Within r2SCAN meta-GGA, an In atom (neighbours O at 2.00, 2.11, 2.17, 2.24 and 2.25 Å; nearest metal Ga at 3.09 Å; 2.81 Å from the defect) at interstitial H (charge +1; as a hydroxyl; nearest metals Zn at 2.4 Å, Ga at 2.5 Å, In at 2.8 Å, In at 2.9 Å and Zn at 2.9 Å) in InGaZnO₄ with an amorphous structure (remark: not checked against measurements; a learned potential made the glass; includes a lasting rearrangement of the glass; without the cell's charged background, about 0.2 eV higher per unit of positive charge; with the core hole its sign may differ) is found to have an initial-state In 1s binding-energy shift (relative to its element's mean in the defect-free film) of 0.18 eV and an initial-state In 1s binding-energy shift (relative to the same atom without the defect) of 0.36 eV.